{"compound": "elementary step SiHCl3* + * → SiCl3* + H* on NiSi2(111) with Si termination", "method": "RPBE//rev-vdW-DF2", "remark": "not checked against measurements", "reaction energy (each species adsorbed separately) [eV]": -0.62}
{"compound": "MoO2F(ads) on Mo(321)", "method": "rev-vdW-DF2", "remark": "this method missed its lab check on binding energies", "harmonic free energy of adsorption at 10 Pa (200 °C) [eV]": -4.74, "harmonic free energy of adsorption at 10 Pa (300 °C) [eV]": -4.44, "harmonic free energy of adsorption at 10 Pa (400 °C) [eV]": -4.15}